## triclinic Ag2Pd(SO4)2 in P-1
HSE06 results
electronic permittivity: 3.09
refractive index: 1.76
birefringence: 0.219
reflectance below the gap: 0.076
electronic polarisability: 18.1 Å³ per formula unit